DFT results

formula, space group, case, method, remark, static dielectric constant, measured
RbPtO6Cl, P312, "+1% uniaxial strain along [0001], other dimensions held", r2SCAN, -, 8, -
Ca₂SrAs₂, P3̄m1, (0001)-plane biaxial strain: +1.2%, PBEsol, -, 15, -
hexagonal Ga₂S₃, -, "under biaxial strain of +2% in the (112̄0) plane, other dimensions fixed", PBEsol, -, 10, "unstrained Ga2S3 (γ, F-43m): static permittivity 7.5 (298 K, infrared reflectivity)"
AcSCl, F4̄3m, (111)-plane biaxial strain: -1%, PBEsol, -, 12, -
Al₂Cd₂ZnSe₆, P1, -, r2SCAN, -, 9, -
Zr₂HfSiC₄, P3m1, (112̄0)-plane biaxial strain: -1.5%, r2SCAN, doubtful, 19, -
Cu₂B₂STeSe₂, C2, -, PBEsol, doubtful, 11, -
NbNaRb₂O₄, I4̄2m, -, r2SCAN, -, 6, -
AlPS₂Se₂, P1, -, PBEsol, -, 9, -
Zr₂Li₄Se₃S₃, Cm, -, r2SCAN, -, 17, -
Th₄N₄BrCl₃, I4mm, -, PBEsol, -, 23, -
Ti2Ge5C7, R3m, "+2.4% biaxial strain in the (0001) plane, other dimensions held", PBEsol, -, 17, -
BaSeWO₆, P3, -, PBEsol, doubtful, 17, -
InTlRb₂O₄, P2/m, (010)-plane biaxial strain: -2%, PBEsol, -, 12, -
AlSc₃O₆, R3̄, -, PBEsol, -, 14, -
TcKRb₂O₄, I4̄, pressure: 10 GPa, r2SCAN, -, 6, -
LaInSe3, P21/m, -, PBEsol, doubtful, 20, -
SnCl₂, P2₁/m, -, PBEsol, -, 30, -
CaCdAsH, P63mc, "+1.5% uniaxial strain along [11-20], other dimensions held", r2SCAN+D3(BJ), -, 16, -
chalcopyrite ZnSiN₂, -, (110)-plane biaxial strain: +1%, PBEsol, -, 10, -
Zn₅S₄Te, Imm2, -, r2SCAN, -, 9, -
AuCsF₆, R3̄, (101̄0)-plane biaxial strain: -1%, PBEsol, -, 5, -
Ga2Se2Te, I41md, -0.5% uniaxial strain along [001], r2SCAN, -, 9, -
GaInCdSe₂Te₂, C2, "ε_[001] = +2.4%, uniaxial", r2SCAN, -, 11, -
HfCdCu₂Se₂Te₂, Fmm2, -, PBEsol, doubtful, 14, -
GaVO4, P2/c, -, r2SCAN, -, 35, -
W₂CaSrO₈, I4̄, -, r2SCAN+D3(BJ), -, 10, -
Sr2ZnO3, Imm2, -, PBEsol, -, 14, -
BeO₂, Pa3̄, "under biaxial strain of +2% in the (001) plane, other dimensions fixed", PBEsol, -, 18, -
Mg₃BeS₄, P4̄3m, -, LDA, -, 7, -
Mg2CdZnO4, Amm2, -, PBEsol, doubtful, 8, -
NbLaCa₂O₆, R3, "under biaxial strain of +2% in the (0001) plane, other dimensions fixed", PBEsol, -, 25, "unstrained Ca(La0.5Nb0.5)O3 (alloy, perovskite, P21/c): static permittivity 23 (ceramic, microwave frequency)"